Simulation summary

With r²SCAN, we obtain for AuCl3Rb (Pm-3m) a depth of absorption at 30.4 nm by TDDFT of 31.9 nm, a depth of absorption at 58.4 nm by TDDFT of 9.0 nm, a reflectance at 30.4 nm by TDDFT of 0.62 %, a reflectance at 58.4 nm by TDDFT of 9.4 % and a depth of absorption at 30.4 nm over that at 58.4 nm of 3.6.
Calculations on Lu2Ni12P7 (P-6) with r²SCAN yield a calculated band gap of 0.00 eV.
With r²SCAN, we obtain for SbSc2Te (P63/mmc) a phonon-limited resistivity at 300 K along the best direction in r2SCAN of 27.03 μΩ cm.
With r²SCAN, we obtain for Zr3Rh2 (P63mc) a formation energy of -0.64 eV/atom.
Calculations on Ag2Cd5In4Se12 (P21) with HSE yield a calculated band gap of 1.50 eV.
With r²SCAN, we obtain for MoNScTi (R3m) a formation energy of -0.87 eV/atom.
Calculations on BaCdO2 (Cmcm) with G0W0 from r²SCAN (with r²SCAN's spin-orbit coupling added) yield a calculated least direct gap by G0W0 with spin-orbit coupling of 3.01 eV and a calculated excess of the least direct gap over the band gap by G0W0 with spin-orbit coupling of 0.30 eV.
With r²SCAN, of the electrons alone, at long wavelengths, we obtain for AlNaSSe (Pna21) a birefringence of 0.052 and a refractive index of 1.996.